Calculated properties

Σ3 (112) symmetric tilt grain boundary about the [1-10] axis in CsCl-type RuAl, with Ta substituting for Al, with 2.29 solute atoms per square nanometre | DFT (r2SCAN) | smallest distance between an tantalum atom and any ruthenium atom: 2.59 Å | smallest distance between an tantalum atom and any aluminum atom: 3.01 Å | Bader charge of the Ta solute: 1.37 e | increase in normal expansion over the pure, solute-free grain boundary: 0.07 Å